First-principles data

[HSE06 ΔSCF on r2SCAN geometries] hexagonal La2O3 in P-3m1, Cu on La's site, charge 0, atom: O with 3 La at 2.27 to 2.33 Å, 2.5 Å from the defect (remark: such values missed their lab check): O 1s XPS chemical shift vs. the equivalent site in the defect-free crystal = -0.52 eV, O 1s XPS chemical shift vs. the mean of all oxygen sites in the defect-free crystal = -0.38 eV
[r2SCAN ΔSCF] Ga2O3 (amorphous), O atom (neighbours Ga at 1.81 Å (which has 4 O), Ga at 1.86 Å (5 O), Ga at 2.15 Å (5 O)), defect-free, melt-quenched sample 6 (remark: not checked against measurements; a learned potential made the glass): O 1s binding energy relative to the average for oxygen in the defect-free film = -0.63 eV
[PBEsol ΔSCF on HSE06+D3(BJ) geometries] 1L MoS2 covered by amorphous HfO2, O atom (bonded to 1 O at 1.46 Å and 3 Hf at 2.09 to 2.29 Å; 1.5 Å from the defect's centre; 2.4 Å into the amorphous HfO2 from the interface) at an O dangling bond (backed by three Hf) (charge +1; 1.5 Å into the amorphous HfO2 from the interface) in a stack (remark: atoms' shifts narrowly missed their lab check; one small model of the interface; the defect has rebonded away from its first site): O 1s binding energy shift relative to the average inside the defect-free amorphous HfO2 = 2.64 eV, initial-state contribution to the O 1s core-level shift relative to the mean line position inside defect-free amorphous HfO2 = 2.80 eV, final-state term in ΔEB(O 1s), taking the interior mean of the defect-free amorphous HfO2 as zero = -0.16 eV
[PBEsol ΔSCF on r2SCAN+rVV10 geometries] bare (0001) face of beta-Si3N4, O atom (bonded to N, and to Si of the surface) of intact adsorbed N2O, surface coverage 0.67 nm⁻² (remark: not checked against measurements; the surface is metastable, as it has a lower form; less sure, as electrons probably drifted into a level that the hole pulls down): ΔBE(O 1s) vs. O bonded to N in N2O(g) = -3.01 eV